First-principles data

Ge (Fd-3m) with S on 0.781% of the Ge sites (3.4×10²⁰ cm⁻³), periodic array of neutral dopants, at the undoped r2SCAN lattice, no spin-orbit coupling, conduction band edge taken at L by HSE06 on r2SCAN geometries (remark: not checked against measurements; its carriers are neither clearly free nor bound) => Γ-valley energy relative to the conduction band minimum in the undoped host -0.041 eV, Γ-valley energy relative to the conduction band edge (doped minus undoped) 0.033 eV, conduction valley offset ΔE_Δ from the band edge at k/k_X = 0.81 in the undoped crystal 0.322 eV, doping-induced shift of the conduction band valley at 0.81 of the way from Γ to X relative to the band edge 0.045 eV
heavily Mg-doped GaAlAs2 (P-4m2) with 6.25% substitution on the Al sublattice (6.8×10²⁰ cm⁻³), ordered alloy, neutral dopants in a periodic supercell, undoped r2SCAN lattice parameters, without SOC by TASK on r2SCAN geometries (remark: not checked against measurements) => Γ-valley energy relative to the conduction band minimum in the undoped host 0.160 eV, Γ-valley energy relative to the conduction band edge (doped minus undoped) -0.009 eV, conduction valley energy at k = 0.94·M (from Γ) relative to the CBM in the undoped host 0.352 eV, change in the conduction valley energy at 0.94 of the Γ→M path relative to the band edge due to doping 0.013 eV
Be-doped GaAlAs2 (P-4m2, 1.4×10²¹ cm⁻³, 12.5% of Al sites substituted), ordered alloy, neutral dopants in a periodic supercell, undoped r2SCAN lattice parameters, without SOC by HSE06 on r2SCAN geometries (remark: not checked against measurements) => Γ-valley energy relative to the conduction band minimum in the undoped host 0.049 eV, Γ-valley energy relative to the conduction band edge (doped minus undoped) 0.014 eV, conduction valley energy at k = 0.94·M (from Γ) relative to the CBM in the undoped host 0.254 eV, change in the conduction valley energy at 0.94 of the Γ→M path relative to the band edge due to doping 0.028 eV